Crystal; Symmetry; System; Method; Remark; E_form [eV]
intermetallic NbRh2Pt; P4/mmm; neutral missing platinum atom (VPt), 32-atom supercell, referenced to the pure elements; PBEsol; -; 3.10
ordered GaP0.375As0.625; R3m; neutral missing arsenic atom (VAs) (site 3 of 5), 48-atom supercell, referenced to the pure elements; LDA; doubtful: it includes the strain energy of another functional's geometry; 3.34
ordered ZnS0.375Se0.25Te0.375; Pm; neutral missing tellurium atom (VTe) (site 2 of 3), 32-atom supercell, referenced to the pure elements; PBEsol; -; 2.88
intermetallic Ca5Mg4Al; P4/mmm; neutral missing aluminum atom (VAl), 40-atom supercell, referenced to the pure elements; HSE06; doubtful: it includes the strain energy of another functional's geometry; 0.62
Hf2TiNi4Si4 (hafnium titanium nickel silicide); Immm; neutral antisite silicon on the nickel sublattice (SiNi), 33-atom supercell, referenced to the pure elements; PET-OMat-S (machine-learned potential); -; 1.37
NaSr3TaO6 (sodium strontium tantalum oxide); R-3c; neutral missing strontium atom (VSr), 44-atom supercell, referenced to the pure elements; MACE-MPA-0 (machine-learned potential); -; 4.79
intermetallic Au3Ag12In; P4/mmm; neutral missing gold atom (VAu) (site 1 of 2), 32-atom supercell, referenced to the pure elements; PBEsol; -; 1.17
ordered In0.875Ga0.125Sb; Pmm2; neutral hydrogen at an interstitial site (H_i), 32-atom supercell, referenced to the pure elements; SevenNet-0 (machine-learned potential); -; 0.42
intermetallic CaMg14Zr; P4/mmm; neutral antisite zirconium on the magnesium sublattice (ZrMg) (site 1 of 5), 32-atom supercell, referenced to the pure elements; MACE-MPA-0 (machine-learned potential); -; 0.15
intermetallic MgMnPd14; P4/mmm; neutral antisite manganese on the palladium sublattice (MnPd) (site 1 of 5), 32-atom supercell, referenced to the pure elements; r²SCAN+rVV10; -; -1.41
intermetallic V15Ru; Pm-3m; neutral missing vanadium atom (Va_V) (site 3 of 4), in the ruthenium-rich limit, using a cell of 32 atoms; PBEsol; -; 2.79
MgZn7S7Te; P1; neutral Mg-on-Zn antisite (site 2 of 7), 32-atom cell, from the pure elements; MACE-MPA-0 (machine-learned potential); -; -1.08
Bi3Sb3Se2Te7; P1; neutral missing bismuth atom (VBi) (next to 1 Se and 5 Te), 30-atom supercell, referenced to the pure elements; PET-MAD-S 1.6+D3(BJ) (machine-learned potential); -; 1.93
intermetallic Pt4Ag5; I4/mmm; neutral missing platinum atom (VPt), in the silver-rich limit, using a cell of 27 atoms; r²SCAN-L; doubtful: it includes the strain energy of another functional's geometry; 0.68
CsRb2Au3As2; R-3m; neutral Cs-on-Rb antisite, 32-atom cell, from the pure elements; r²SCAN; -; 0.01
Au13Ag3; Amm2; neutral Au vacancy (site 1 of 7), 32-atom cell, Au-rich; HSE06; doubtful: it includes the strain energy of another functional's geometry; 0.74